Computed values

Q: What does r2SCAN, quasi-harmonic to first order give for TbNbO4 in P2/c?
A: The mean linear thermal expansion at 300 K by r2SCAN is 7.2 10⁻⁶/K, the mean linear thermal expansion from 300 to 1000 K by r2SCAN is 8.3 10⁻⁶/K, the mean Grüneisen parameter at 300 K by r2SCAN is 1.35, the thermal pressure coefficient at 300 K by r2SCAN is 3.44 MPa/K, the thermal expansion along a at 300 K by r2SCAN is 7.2 10⁻⁶/K and the thermal expansion along b at 300 K by r2SCAN is 9.1 10⁻⁶/K.

Q: What does r2SCAN meta-GGA give for the LuPb₃(331) surface in Pm3̄m?
A: The work function is 3.72 eV.

Q: What does r2SCAN meta-GGA give for Ga4GeAs3 in I-42m?
A: The density is 5.22 g/cm³, the energy above competing phases is 66 meV/atom, the cohesive energy is 3.25 eV/atom and the states at Fermi level is 0.34 per eV per atom.

Q: What does r2SCAN meta-GGA give for Zr₄O₅N₂ in P1?
A: The magnetic moment is 0.00 μB/atom.

Task: estimate the r2SCANh result for LiCa2BiTi4O12 in P42mc.
Answer: formation energy -3.06 eV/atom

Q: What does r2SCAN+rVV10 give for Cs5RbO in Immm?
A: The volume is 74.3 Å³/atom.

Task: estimate the HSE06 hybrid DFT result for MgPtO₃ in P2₁/c.
Answer: computed least direct gap 3.58 eV

Q: What does r2SCAN meta-GGA give for TiSnF₆ in P1?
A: The electronic permittivity is 2.89, the lowest optical vibration at Γ is 37 cm⁻¹, the highest vibration at Γ, with the longitudinal shift is 720 cm⁻¹ and the mean frequency of the polar vibrations is 53 cm⁻¹.

Task: estimate the r2SCAN meta-GGA result for Hg₃ZnAs₂Br₂ in Pc.
Answer: computed band gap 1.78 eV

Q: What does r2SCAN meta-GGA give for Ba3Pb4Zr2O7S4 in I4/mmm?
A: The formation energy is -2.33 eV/atom.

Q: What does G0W0 from r2SCAN give for Sr₃PbSeS₃ in P4/mmm (remark: or more)?
A: The hole mass by G0W0, in the heaviest direction is 50 mₑ.

Q: What does Boltzmann equation in PET-MAD, on a structure that the potential relaxed and DFT didn't give for BeSiF₆ in R3̄ (temperature: 300)?
A: The share of the lattice thermal conductivity that is tunnelling between modes at 300 K by the Boltzmann equation in a learned potential is 17.32 %, the share of the heat-carrying phonons' scattering that is by four-phonon collisions at 300 K by the Boltzmann equation in a learned potential is 10.7 %, the free path beyond which half of the heat is carried at 300 K by the Boltzmann equation in a learned potential is 4.5 nm, the lattice thermal conductivity along a at 300 K by the Boltzmann equation in a learned potential is 4.48 W/(m K), the lattice thermal conductivity along b at 300 K by the Boltzmann equation in a learned potential is 4.48 W/(m K) and the lattice thermal conductivity along c at 300 K by the Boltzmann equation in a learned potential is 6.08 W/(m K).

Q: What does r2SCAN meta-GGA give for CaYH₄ in P4/mmm?
A: The magnetic moment is 0.00 μB/atom.

Task: estimate the r2SCAN+rVV10 result for Cd₃ZnSe₄ in P4̄3m (temperature: 300).
Answer: lattice thermal conductivity in its best direction at 300 K by the Boltzmann equation in r2SCAN 4.86 W/(m K), mean lattice thermal conductivity with one isotope of each element at 300 K by the Boltzmann equation in r2SCAN 4.93 W/(m K), share of the heat-carrying phonons' scattering that is by four-phonon collisions in r2SCAN with dispersion forces at 300 K 28 %, free path beyond which half of the heat is carried at 300 K by the Boltzmann equation in r2SCAN 101.8 nm, lattice thermal conductivity along a at 300 K by the Boltzmann equation in r2SCAN 4.86 W/(m K) and lattice thermal conductivity along b at 300 K by the Boltzmann equation in r2SCAN 4.86 W/(m K)

Task: estimate the strained cells' stresses (r2SCAN+rVV10) result for AgCu₂TaTe₄ in P4̄2m (temperature: 600, bands: hse06, carriers: holes, doping: 19).
Answer: longitudinal modulus, as AMSET was given it 57 GPa

Task: estimate the G0W0 from r2SCAN result for Cu₅ZnSi in P4/mmm.
Answer: lifetime of electrons at 2 eV by G0W0 10.8 fs, inelastic mean free path of electrons at 2 eV by G0W0 11.6 nm, inelastic mean free path of electrons at 5 eV by G0W0 3.1 nm, lifetime of holes at 2 eV by G0W0 18.1 fs and inelastic mean free path of holes at 2 eV by G0W0 6.5 nm

Task: estimate the r2SCAN meta-GGA result for AgGaTeS in Cc.
Answer: shear modulus 19 GPa and Young's modulus 51 GPa

Task: estimate the r2SCAN meta-GGA result for Sr₃C₆F₅ in P6̄m2.
Answer: formation energy -2.25 eV/atom

Q: What does DFT (PBEsol) give for the LuMgHf₂N₄(110) surface in Imma?
A: The work function is 2.19 eV.

Q: What does r2SCAN+rVV10 give for Ge₂SbTe₂ in R3m?
A: The volume is 28.0 Å³/atom.

Task: estimate the r2SCAN+rVV10 result for KAl2GeAs in P3m1 (temperature: 300).
Answer: lattice thermal conductivity in its best direction at 300 K by the Boltzmann equation in r2SCAN 8.47 W/(m K), mean lattice thermal conductivity with one isotope of each element at 300 K by the Boltzmann equation in r2SCAN 6.65 W/(m K), share of the heat-carrying phonons' scattering that is by four-phonon collisions at 300 K by the Boltzmann equation in r2SCAN 10.4 %, free path beyond which half of the heat is carried at 300 K by the Boltzmann equation in r2SCAN 27.7 nm, lattice thermal conductivity along a at 300 K by the Boltzmann equation in r2SCAN 8.47 W/(m K) and lattice thermal conductivity along b at 300 K by the Boltzmann equation in r2SCAN 8.47 W/(m K)

Task: estimate the r2SCAN+U result for Bi₂FeGaO₆ in Pc.
Answer: shear modulus 41 GPa and Young's modulus 109 GPa

Q: What does r2SCAN meta-GGA give for Sc₄RuGa₃ in P4/mmm?
A: The plasma energy in r2SCAN is 3.37 eV, the resistivity at 300 K of a square wire 8 nm wide in r2SCAN is 39.8 μΩ cm, the phonon-limited resistivity at 77 K by Ziman's formula in r2SCAN is 3.27 μΩ cm, the Drude lifetime of the electrons at 300 K in r2SCAN is 19.9 fs, the rise of the phonon-limited resistivity with temperature at 300 K in r2SCAN is 0.368 % per K and the ratio of the highest to the lowest resistivity by direction is 1.22.

Q: What does r2SCAN+rVV10 give for Cs₂ZnSnTe₄ in C2/c?
A: The density is 4.89 g/cm³, the energy above competing phases is -10 meV/atom and the cohesive energy is 2.90 eV/atom.

Q: What does DFT (PBEsol) give for Cu₂Ga₄Bi in I4/mmm?
A: The shear modulus is 14 GPa and the Young's modulus is 41 GPa.

Task: estimate the r2SCAN meta-GGA result for Ti₂WC₃ in C2/m.
Answer: magnetic moment 0.00 μB/atom

Q: What does r2SCAN meta-GGA give for the AgCd₃(100) surface in Pmmn?
A: The surface energy is 0.71 J/m2.

Task: estimate the r2SCAN+rVV10 result for Ag₃Au₂Sb in P6̄2m.
Answer: shear modulus 26 GPa and Young's modulus 71 GPa

Q: What does HSE06 hybrid DFT give for LaMgSiN₃ in Cc?
A: The formation energy is -1.25 eV/atom.

Task: estimate the r2SCAN meta-GGA result for NiV₂Se₆ in C2/m.
Answer: density 5.62 g/cm³, energy above competing phases 76 meV/atom, cohesive energy 3.84 eV/atom and states at Fermi level 0.27 per eV per atom

Task: estimate the r2SCAN meta-GGA result for LiHf₃N₄ in I4/mmm.
Answer: volume 11.1 Å³/atom

Q: What does r2SCAN meta-GGA give for the (11-23) surface of Cd4ZnO5 in R3m?
A: The surface energy is 1.02 J/m2.